The reaction TiI4 → TiI3* + I* at a full inhibitor layer of aniline (bound by aniline → C6H6N* + ½ H2; 5.4 per nm²), less one molecule per cell, on bare Cu(111) (1.48 nm² cell, gas at 10 Pa) was studied in transition-state theory on rev-vdW-DF2//r2SCAN+rVV10 (remark: not checked against measurements; with estimated vibrations), where its Ea(from adsorbed state, 400 °C) in the Arrhenius rate law equals 0.94 eV, its lg(k/s⁻¹) for the reaction starting from the adsorbed state, 400 °C equals 6.1, its log kb (base 10, backward reaction, s⁻¹) at 400 °C equals 6.5 and its log10 of the site-normalised forward rate (s⁻¹) at 400 °C, reverse step neglected equals -5.1.
Within optB88-vdW//r2SCAN+rVV10, the reaction O-H* + Ru(PhEt)(Et-chd) → O-Ru(Et-chd)(PhEt·H)* (Ru(PhEt)(Et-chd) = (1-ethyl-1,4-cyclohexadiene)(ethylbenzene)ruthenium) on TiN(111) capped by 1 ML O in the next-layer N positions, with one in three O bearing H (0.93 nm² cell) (remark: r2SCAN+rVV10 missed its lab check on barriers; a higher saddle may lie on the way; a structure isn't fully relaxed; crowded by its periodic images) is found to have a ΔE‡ (from the adsorbed state) of 1.33 eV and an apparent barrier (transition state vs. separated reactants) of -0.27 eV.
Within r2SCAN+rVV10, the reaction WCl4* + H2 → WHCl3* + HCl on amorphous HfO2 with 6.7 OH per nm², carrying the product of WCl5 → WCl4* + Cl* (1.19 nm² cell) (remark: one patch of a glass that a learned potential made) is found to have a H–Cl separation at the saddle point for the bond that forms of 1.57 Å, a W–H separation at the saddle point for the bond that forms of 1.85 Å, an interatomic H–H distance at the TS for a bond that breaks of 0.97 Å, a dTS(W–Cl) of the bond cleaved in the reaction of 3.13 Å, a lower bound on the magnitude of the imaginary vibrational frequency at the transition state of 210 cm-1 and a zero-point energy correction to the transition-state energy relative to the separated reactants of 0.11 eV.
Within r2SCAN+rVV10, the reaction C9H13O3Si* + H2 → SiPh(OMe)3 + H* at a full inhibitor layer of trimethoxy(phenyl)silane (bound by SiPh(OMe)3 → SiC9H13O3* + ½ H2; 1.3 per nm²) on clean (110) surface of tungsten (1.48 nm² cell) (remark: some of the layer's molecules broke further as it was packed) is found to have a H–C separation at the saddle point for the bond that forms of 2.25 Å, an interatomic H–H distance at the TS for a bond that breaks of 0.77 Å, a smallest of the 10 scissile carbon–tungsten bond distances at the transition state of 2.13 Å, a longest of the 10 scissile C–W bond lengths in the TS geometry of 2.62 Å, an O-W interatomic distance at the TS geometry (shorter of two bonds broken in the reaction) of 2.28 Å and a longer of the two scissile O–W bond lengths in the TS geometry of 2.86 Å.
The reaction O-[C3H9Si]* + Ni(dmap)2 → O-Ni(dmap)* + [C3H9Si]dmap (Ni(dmap)2 = bis(1-dimethylamino-2-propoxo)nickel) at a full inhibitor layer of (dimethylamino)trimethylsilane (bound by SiMe3(NMe2) + H* → SiC3H9* + C2H7N; 2.8 per nm²) on a-SiO₂ slab with 4.1 surface OH per nm² (1.45 nm² cell) was studied in HSE06-D3(BJ)//r2SCAN+rVV10 (remark: not checked against measurements; a higher saddle may lie on the way; crowded by its periodic images; one patch of a glass that a learned potential made; the slab has a lower form), where its ΔE‡ (from the adsorbed state) equals 2.76 eV.
Within transition-state theory on optB88-vdW//r2SCAN+rVV10, the reaction [C6H5S]* + Ru(tmm)(CO)3 → [C6H5S]Ru(tmm)(CO)2* + CO (Ru(tmm)(CO)3 = tricarbonyl(trimethylenemethane)ruthenium) at a full inhibitor layer of benzenethiol (bound by PhSH → C6H5S* + ½ H2; 1.9 per nm²) on clean (0001) surface of ruthenium (1.57 nm² cell, gas at 10 Pa) (remark: not checked against measurements; from a constrained structure, not a true saddle; with estimated vibrations) is found to have a lg(k/s⁻¹) for the reaction starting from the adsorbed state, 250 °C of 2.2.